r²SCAN on HSE06 geometries predicts that a Ca–Ca defect pair (Ca_Al–Ca_Al) in aluminum nitride (charge -1, spin 1/2, about Cs symmetry, nucleus: N with 4 Al at 1.87 to 1.91 Å, 2.83 Å from the atom with the most spin, mean of 2 alike) has an e²Qq/h (¹⁴N) of 0.18 MHz and an atomic spin population (Voronoi partitioning) of 0.049 electrons. r²SCAN on HSE06 geometries predicts that In on Ga's site next to a vacancy of N in wurtzite GaN (P63mc) (charge +2, spin 1/2, about Cs symmetry, nucleus: N with 3 Ga at 1.92 to 1.95 Å and 1 In at 2.11 Å, 2.11 Å from the atom with the most spin) has an e²Qq/h (¹⁴N) of 0.70 MHz and an atomic spin population (Voronoi partitioning) of 0.051 electrons. r²SCAN on HSE06 geometries predicts that a N–vacancy defect pair (N_B–Vac_B) in h-boron nitride (at the measured lattice, charge 0, spin 1/2, about Cs symmetry, nucleus: N with 3 B at 1.44 to 1.49 Å, 2.46 Å from the atom with the most spin) (remark: the sign means little, as η is near 1) has an e²Qq/h (¹⁴N) of 0.20 MHz. r²SCAN on HSE06 geometries predicts that a Si–Si defect pair (Si_N–Si_N) in beta-silicon nitride (charge +1, spin 1/2, on the N site with 3 Si at a mean 1.73 Å and the N site with 3 Si at a mean 1.73 Å, about C3 symmetry, nucleus: N with 3 Si at 1.72 Å, 6.01 Å from the atom with the most spin) (remark: this charge is never the stable one) has an e²Qq/h (¹⁴N) of -1.88 MHz and an atomic spin population (Voronoi partitioning) of 0.004 electrons. r²SCAN on HSE06 geometries predicts that an Al–Al defect pair (Al_Si–Al_Si) in sinoite (disilicon dinitride oxide) (charge +1, spin 3/2, about C1 symmetry, nucleus: N with 1 Si at 1.74 Å and 2 Al at 1.86 to 1.88 Å, with the most spin) has an e²Qq/h (¹⁴N) of 5.02 MHz and an atomic spin population (Voronoi partitioning) of 0.813 electrons.